Calculated properties

crystal  symmetry  functional  formation energy [eV atom⁻¹]
Co2AgAl  No. 123  MACE-MPA-0 (machine-learned potential)  0.07